FrLiHgS2 (I-4m2) by r2SCAN meta-GGA -> formation energy -1.03 eV per atom
Sr2AsI (R-3m), Bi-for-Sr substitution, 1 out of 14 by r²SCAN+D3(BJ) -> net spin moment of the cell 1 μB, largest spin moment on one atom 0.165 μB